Simulation summary

Zn3Cd2Mg2O7 in R3m, neutral zinc antisite on the magnesium site (ZnMg) (site 2 of 2), relative to the pure elements, supercell of 42 atoms | r2SCAN+rVV10 | E_form: 2.38 eV
Pt6Y2Si in C2/m, (100) surface plane, t_film = 9.3 Å | vdW-DF3-opt1 | theoretical VBM–CBM gap: 0.00 eV